Computed values

Ca3GeTe4 (space group R3m)
functional: r2SCAN+rVV10
atomic volume: 31.5 Å3/atom

AgAlSe2 (silver aluminum selenide) (space group P2_13)
functional: r2SCAN+rVV10
lowest optical phonon frequency ω_opt(Γ): 13 cm⁻¹
highest Γ-point phonon frequency without LO–TO splitting: 436 cm⁻¹

AgHCl2 (space group R3m)
functional: r2SCAN+rVV10
calculated Eg: 2.94 eV

InBP2(0 0 1) surface (space group I-42d)
functional: r2SCAN+rVV10
surface energy γ: 1.16 J/m^2

Cs4TlInSb4 (space group Pnma), temperature: 300
functional: r2SCAN+rVV10
lattice contribution to the thermal conductivity at 300 K, maximized over direction (Boltzmann equation, r2SCAN functional): 0.30 W/m-K
directionally averaged lattice thermal conductivity κl at 300 K for a monoisotopic composition (Peierls–Boltzmann equation, r2SCAN): 0.27 W/m-K
four-phonon scattering fraction for heat-carrying modes at 300 K from the Boltzmann transport equation with r2SCAN: 12.4 %
MFP below which phonons contribute 50% of κ_lat at 300 K (r²SCAN, BTE): 12.3 nm
κL along a at 300 K (BTE, r2SCAN): 0.29 W/m-K
κL along b at 300 K (r2SCAN, phonon BTE): 0.30 W/m-K

La2Be2SiO7 (space group P-421m)
functional: HSE06
formation energy per atom: -3.26 eV atom⁻¹

ordered Ge0.5Si0.5(0 0 1) surface (space group P2_1)
functional: r2SCAN
surface energy γ: 1.24 J/m^2

WCoPt (space group Imm2)
functional: PBEsol
shear elastic modulus: 136 GPa
Young's modulus: 357 GPa

Zr5Pt2Au3In3Sn2 (space group Imm2)
functional: HSEsol
atomic volume: 21.5 Å3/atom

GaTaN2 (space group P6_3/mmc)
functional: HSE06
magnetic moment: 0.00 μB per atom

Ta3Mn (space group P4/mmm)
functional: r2SCAN
formation energy per atom: -0.02 eV atom⁻¹

Sc3ZrRh4AsTe3 (space group P-43m), gap: HSE06, wavelength: 365, period: 100, width: 30, height: 150
functional: r2SCAN with the gap of HSE06, with independent particles
optical constant n of the film at a wavelength of 365 nm: 3.46
extinction coefficient κ of the film at a wavelength of 365 nm: 2.32